| crystal | symmetry | case | functional | remark | result |
|---|---|---|---|---|---|
| W | Pm-3n | Cd on W's site, the lowest of the inequivalent sites | RPBE on r²SCAN geometries | not checked against measurements | dissolution energy of Cd, referenced to bulk Cd 2.47 eV |
| amorphous In-Ga-Zn-O (In:Ga:Zn = 4:1:1) | - | In atom (bonded to 6 O; 2.75 Å from the defect) at an O vacancy (charge +2; the missing O was bonded to 3 In; nearest metals In at 2.3 Å, In at 2.5 Å, In at 2.8 Å, In at 3.0 Å and In at 3.1 Å) | DFT (r2SCAN) | not checked against measurements; a learned potential made the glass; without the cell's charged background, about 0.2 eV higher per unit of positive charge; with the core hole its sign may differ | initial-state indium 1s core-electron binding energy minus its mean value in the film without defects 0.49 eV; ΔEB(In 1s, initial state) with respect to the same site in the defect-free cell 0.47 eV |
| aqueous [Au(C3H4N2)2(H2O)2]³⁺ | - | square planar, singlet, ligand bound by 2 ring N, protonated at ring N ×2; ligand, in any protonation state: imidazole | B3LYP-D4/C-PCM with no outer waters | - | bond length r(O-H) at the H bearing the most positive charge 0.979 angstrom; ZPE correction 526.8 kJ mol⁻¹; coordination number of the Au center 4 |
| nitrogen substituting for oxygen together with added fluorine near the amorphous SiO2/amorphous InGaZnO4 interface | - | in the amorphous InGaZnO4, 3.0 Å away from interface 1 | hybrid DFT (HSE06) | one site in one model; its depth differs with its charge; this method missed its lab check | Fermi contact coupling of 14N at the atom carrying the most spin, charge state +2 20.8 MHz |
| first transition state (TS1) along the pathway by which HCl breaks the Al–O bond of AlCl2(H2O)-OAl(OH)2(H2O) (a cluster representing Al2O3) in water | - | 3 further explicit waters, etchant at 1 mol/L, its parts already together, a path on which the metal first binds the new group; at this point: Al-Cl forms and H transfer | B3LYP-D4/C-PCM | - | r(Al–O_leaving) 1.830 angstrom; imaginary frequency magnitude 515 cm-1; incipient Al–Cl bond length 2.446 angstrom; bond angle between the attacking and departing groups 85 deg |
| gaseous YH(OMe)2 | - | name: hydridodimethoxoyttrium | binary-encounter-Bethe (BEB) theory on G0W0 levels//ωB97X-D3(BJ) | not checked against measurements | total EI cross section (70 eV) 15.3 Å²; total EI cross section (100 eV) 14.9 Å²; total EI cross section (200 eV) 12.0 Å²; total EI cross section (500 eV) 7.15 Å²; total EI cross section (1000 eV) 4.36 Å² |
| H_i in amorphous SnO2 | - | mean over 3 sites with 3 Sn around the hydroxyl's O | hybrid DFT (HSE06) | a learned potential made the glass; not checked against measurements | minimum one-hop energy barrier, proton to another O atom, q = +1 0.68 eV |
| the reaction Pt(acac)2(g) + 6 N2H4(g) → Pt(s) + 6 HCN(g) + 4 CO(g) + 7 H2(g) + 6 NH3(g) | - | acac: acetylacetonate | r²SCAN+rVV10//rev-vdW-DF2 | this method missed its lab check, putting depositions too far uphill | electronic energy change of the reaction, ΔE 7.75 eV; reaction free energy at 200 °C with each gas at 1 bar -5.79 eV; reaction free energy at 300 °C with each gas at 1 bar -8.10 eV; reaction free energy at 400 °C with each gas at 1 bar -10.43 eV |
| aqueous conversion of [Ca(C3H2O4)(OH)(H2O)5]⁻ (capped trigonal prismatic, singlet, ligand bound by 1 carboxyl O) to [Ca(C3H2O4)(OH)(H2O)4]⁻ (octahedral, singlet, ligand bound by 1 carboxyl O) | - | balanced by liquid water; ligand, in any protonation state: malonate | PBE0-D3(BJ)/SMD//B3LYP-D4 with no outer waters | not checked against measurements | standard Gibbs free energy change at 25 °C -4.5 kJ mol⁻¹ |
| interstitial H near the interface of SiO2 on 4H-SiC(1-100) | - | 1.8 Å into the amorphous SiO2 from interface 2, bonded to 1 O at charge +1, bonded to 1 C at charge -1 | DFT (r2SCAN) | one site in one model; the H stays a proton, with its electrons on the stack's own atoms; not converged with the cell's size; its depth differs with its charge; the same calculation in HSE06 missed its lab check | thermodynamic transition level ε(0/-1) relative to the 4H-SiC valence band maximum 0.56 eV |
| near-interfacial O vacancy in the Al2O3/In0.5Ga0.5As(001) heterostructure (As-terminated substrate) | - | 1.8 Å into the amorphous Al2O3 from interface 1, the upper As-terminated (001) face of In0.5Ga0.5As against Al2O3, total charge 0, reaction: the O vacancy + H2 → 2 H on its cations | HISS | one path at one site in one model; an end point may not be fully relaxed; the path dips below its start; not checked against measurements | ETS − EIS 0.18 eV; ΔE_rxn -1.75 eV |
| supported Zn cluster of 4 atoms on α-SiO2(101) (cristobalite) with 4.9 single SiOH/nm² | - | putative global minimum, unreacted with the surface | HSE06+D3(BJ)//r²SCAN+rVV10 | the same calculation in r2SCAN+rVV10 missed its lab check | average adatom–adatom binding energy per atom of the cluster, isolated-adatom reference (positive = attractive) 0.09 eV; cluster binding energy per atom with respect to atoms in vacuum (> 0 if bound) 0.37 eV; binding energy relative to separate adsorbed clusters of 2 and 2 atoms (positive if bound) 0.22 eV |
| TiO2 in the anatase structure with 1 interstitial Zn accompanying 1 Zn-for-Ti substitution per 16 formula units | - | zero-stress geometry, most favorable configuration found, SG Pmm2 | DFT (LDA) | not checked against measurements; functionals give different space groups | calculated band gap Eg 1.85 eV |
| transition state for the gas-phase ligand-exchange reaction MoO2(CH3)Br + Al(CH3)3 → MoO2(CH3)2 + Al(CH3)2Br | - | on the S = 0 spin surface | ωB97X-D3(BJ) | - | r(Mo–Br) for the bond being broken 2.46 angstrom; Mayer bond order (MBO) of the Mo–Br bond being broken 1.01; r(Al–C) for the bond being broken 2.63 angstrom; Mayer bond order (MBO) of the Al–C bond being broken 0.18; d(Mo–C) of the forming bond 2.23 angstrom; Mayer's bond order for the nascent molybdenum-carbon bond 0.97 |
| EtSH adsorbed on β-Si3N4(0001) with 6.0 Si-H and 6.0 NH per nm² | - | non-dissociative adsorption, θ = 0.67 nm⁻² | r²SCAN+rVV10 | - | energy cost of deforming the surface to its adsorbed geometry 0.01 eV; adsorbate deformation energy 0.01 eV; adsorbate-surface interaction energy E_int at the adsorbed geometry -0.47 eV; nonlocal correlation contribution to the adsorption energy (dispersion) -0.23 eV |
| parallel bilayer of GaSe-type AlSe on GaSe in AbbA AbbA stacking | - | sites labeled bottom to top, uppercase for anions and lowercase for cations, strained to the same lattice parameter | rev-vdW-DF2 | not checked against measurements; sensitive to the choice of valence shells | ΔE vs. AbbA BccB stacking 65.58 meV per unit cell; interlayer spacing d (between the facing atomic planes) 3.866 angstrom |